First-principles data

* cubic Ir (iridium) (#225), isolated 0.77 nm thick (100) slab, 4 atomic layers thick, top surface covered by an ordered chlorine overlayer at 6.7 atoms nm⁻², T = 300 K, current ∥ [001]: PBEsol on rescaled r2SCAN geometries (remark: not checked against measurements) ballistic conductance per unit width 15.1 G₀/nm, ballistic electrical conductance divided by cross-section area 1.53 ×10¹⁵ S/m², ballistic G/A as a fraction of the bulk value 0.742, bulk-normalized conductivity (CRTA, same τ as bulk) 0.429, G_bal/G_bal,clean along the same crystal direction 0.682